Simulation summary

Sc₂InAl₃N₆ (#164) was studied in PBEsol, where its CBM effective mass equals 0.45 m_e.
Ag₂B₂TeS₂Se (#5) was studied in PBEsol, where its CBM effective mass equals 0.31 m_e.
Ba2GeSiN4 (I-4) was studied in r²SCAN, where its CBM effective mass equals 1.65 m_e.
Within HSE06, Ag₄IClBr₂ (#82) is found to have a CBM effective mass of 0.27 m_e.
Within MGGAC, Li₂BaTiO₄ (#121) (remark: doubtful) is found to have a CBM effective mass of 2.27 m_e.
Within PBEsol, MgLiAgTiSe₄ (#82) is found to have a CBM effective mass of 0.78 m_e.
SnSiO₄ (#20) was studied in PBEsol, where its CBM effective mass equals 0.54 m_e.
GaSb₂BP₄ (#6) was studied in MGGAC, where its CBM effective mass equals 0.37 m_e.
BaGeP2 (I-42d) was studied in r²SCAN, where its CBM effective mass equals 0.36 m_e.
GaAl₆As₇ (#119) was studied in r2SCAN+rVV10 (remark: doubtful), where its CBM effective mass equals 0.33 m_e.
YTl2BiSe2S2 (P2/m) was studied in HLE16, where its CBM effective mass equals 0.29 m_e.
CdHgBe₂Te₄ (#156) was studied in r²SCAN, where its CBM effective mass equals 0.12 m_e.